[r²SCAN+rVV10] Ag1 Cl4 Fr2 (space group P4/mmm): net magnetization = 0.0 μ_B/atom
[r²SCAN+U] H1 Li1 O7 P2 V1 (space group P-1): net magnetization = 0.0 μ_B/atom
[DFT-r2SCAN] Y3Co8Cu (space group R3m): net magnetization = 0.8 μ_B/atom
[DFT-r2SCAN] Ga1 Mn1 Pd1 Ru1 (space group F-43m): net magnetization = 0.0 μ_B/atom